DFT results

According to ωB97M-V/SMD//B3LYP-D4 with no outer waters, the [OsO4(OH)2]²⁻ anion in water (distorted octahedral singlet complex) has a HOMO energy of -9.494 eV, a LUMO energy level (E_LUMO, potentially a diffuse state) of -1.115 eV, a continuum solvation energy of -913.2 kJ mol⁻¹ and a total dipole moment (COM origin) of 4.92 D. At the ωB97M-V/SMD//B3LYP-D4 with no outer waters level, aqueous [Fe(C5H5N)(H2O)5]³⁺ (octahedral, sextet, ligand bound by 1 ring N; ligand, in any protonation state: pyridine) shows a HOMO energy of -10.325 eV, a LUMO energy level (E_LUMO, potentially a diffuse state) of -2.618 eV, a continuum solvation energy of -1780.1 kJ mol⁻¹ and a total dipole moment (COM origin) of 15.22 D. According to ωB97M-V/SMD//B3LYP-D4 with no outer waters, [Ta(C2H4O2)(OH)3(H2O)] (solvent: water) (distorted octahedral, singlet, ligand bound by 2 alcohol O; ligand, in any protonation state: ethylene glycol) has a HOMO energy of -9.810 eV, a LUMO energy level (E_LUMO, potentially a diffuse state) of 0.753 eV, a continuum solvation energy of -118.4 kJ mol⁻¹ and a dipole moment μ of 7.45 D. According to ωB97M-V/SMD//B3LYP-D4 with no outer waters, aqueous [Co(OH)4]²⁻ (tetrahedral, quartet) has a HOMO energy of -8.036 eV, a LUMO energy level (E_LUMO, potentially a diffuse state) of 0.945 eV, a continuum solvation energy of -961.9 kJ mol⁻¹ and a total dipole moment (COM origin) of 0.06 D. At the ωB97M-V/SMD//B3LYP-D4 with no outer waters level, [CrCl2(OH)2(H2O)2]⁻ in aqueous solution (octahedrally coordinated, quartet spin state) shows a HOMO energy of -9.202 eV, a LUMO energy level (E_LUMO, potentially a diffuse state) of 0.596 eV, a continuum solvation energy of -342.6 kJ mol⁻¹ and a total dipole moment (COM origin) of 11.48 D. According to ωB97M-V/SMD//B3LYP-D4 with no outer waters, [In(C2O4)2(H2O)2]⁻ in aqueous solution (distorted octahedral, singlet, ligand bound by 4 carboxyl O; ligand, in any protonation state: oxalate) has a HOMO energy of -9.998 eV, a LUMO energy level (E_LUMO, potentially a diffuse state) of 0.335 eV, a continuum solvation energy of -446.1 kJ mol⁻¹ and a total dipole moment (COM origin) of 22.68 D. At the ωB97M-V/SMD//B3LYP-D4 with no outer waters level, aqueous [Ni(C2H4N4)(OH)(H2O)4]⁺ (octahedral, triplet, ligand bound by 1 ring N, protonated at ring N; ligand, in any protonation state: 3-amino-1,2,4-triazole) shows a HOMO energy of -8.765 eV, a LUMO energy level (E_LUMO, potentially a diffuse state) of 0.527 eV, a continuum solvation energy of -336.8 kJ mol⁻¹ and a total dipole moment (COM origin) of 6.29 D. According to ωB97M-V/SMD//B3LYP-D4 with no outer waters, the aqueous species VO(C6H5O2)(OH)(H2O)2⁺ (distorted octahedral, singlet, ligand bound by 1 phenolic O and 1 phenolic OH, protonated at coordinated phenolic O; ligand, in any protonation state: catecholate) has a HOMO energy of -8.606 eV, a LUMO energy level (E_LUMO, potentially a diffuse state) of -1.383 eV, a continuum solvation energy of -337.6 kJ mol⁻¹ and a total dipole moment (COM origin) of 12.68 D. According to ωB97M-V/SMD//B3LYP-D4 with no outer waters, [In(N2H5)(OH)(H2O)4]3+ (solvent: water) (octahedral, singlet, ligand bound by 1 amine N, protonated at amine N; ligand, in any protonation state: hydrazine) has a HOMO energy of -11.380 eV, a LUMO energy level (E_LUMO, potentially a diffuse state) of -0.136 eV, a continuum solvation energy of -1901.2 kJ mol⁻¹ and a total dipole moment (COM origin) of 10.31 D. According to ωB97M-V/SMD//B3LYP-D4 with no outer waters, the [Co(C7H6N2)(H2O)5]²⁺ complex in water (octahedral, quartet, ligand bound by 1 ring N, protonated at ring N; ligand, in any protonation state: benzimidazole) has a HOMO energy of -8.986 eV, a LUMO energy level (E_LUMO, potentially a diffuse state) of 0.411 eV, a continuum solvation energy of -834.8 kJ mol⁻¹ and a total dipole moment (COM origin) of 16.55 D. At the ωB97M-V/SMD//B3LYP-D4 with no outer waters level, aqueous [Ta(C4H5NO4)(OH)3] (distorted octahedral, singlet, ligand bound by 1 amine N and 2 carboxyl O; ligand, in any protonation state: L-aspartate) shows a HOMO energy of -10.499 eV, a LUMO energy level (E_LUMO, potentially a diffuse state) of 0.708 eV, a continuum solvation energy of -163.4 kJ mol⁻¹ and a dipole moment μ of 11.71 D. According to ωB97M-V/SMD//B3LYP-D4 with no outer waters, aqueous [Cu(C6H4O2)2]²⁻ (square planar, doublet, ligand bound by 4 phenolic O; ligand, in any protonation state: catecholate) has a HOMO energy of -6.876 eV, a LUMO energy level (E_LUMO, potentially a diffuse state) of 0.872 eV, a continuum solvation energy of -710.8 kJ mol⁻¹ and a total dipole moment (COM origin) of 0.02 D. At the ωB97M-V/SMD//B3LYP-D4 with no outer waters level, [Zr(C6H5O7)(OH)(H2O)4] (solvent: water) (square antiprismatic, singlet, ligand bound by 1 alcohol O and 2 carboxyl O, protonated at carboxyl O; ligand, in any protonation state: citrate) shows a HOMO energy of -9.503 eV, a LUMO energy level (E_LUMO, potentially a diffuse state) of 0.562 eV, a continuum solvation energy of -307.7 kJ mol⁻¹ and a dipole moment μ of 24.60 D. According to ωB97M-V/SMD//B3LYP-D4 with no outer waters, aqueous [La(C6H5O7)(H2O)6] (tricapped trigonal prismatic, singlet, ligand bound by 3 carboxyl O, protonated at alcohol O; ligand, in any protonation state: citrate) has a HOMO energy of -9.665 eV, a LUMO energy level (E_LUMO, potentially a diffuse state) of 0.408 eV, a continuum solvation energy of -378.3 kJ mol⁻¹ and a dipole moment μ of 25.68 D. According to ωB97M-V/SMD//B3LYP-D4 with no outer waters, [WO(C3H4O3)(OH)2(H2O)] (solvent: water) (distorted octahedral, singlet, ligand bound by 1 alcohol O and 1 carboxyl O; ligand, in any protonation state: L-lactate) has a HOMO energy of -10.301 eV, a LUMO energy level (E_LUMO, potentially a diffuse state) of -0.034 eV, a continuum solvation energy of -151.7 kJ mol⁻¹ and a dipole moment μ of 12.69 D. According to ωB97M-V/SMD//B3LYP-D4 with no outer waters, the [Ge(H2O)4]²⁺ complex in water (distorted seesaw, singlet) has a HOMO energy of -10.765 eV, a LUMO energy level (E_LUMO, potentially a diffuse state) of 0.534 eV, a continuum solvation energy of -983.4 kJ mol⁻¹ and a total dipole moment (COM origin) of 6.50 D.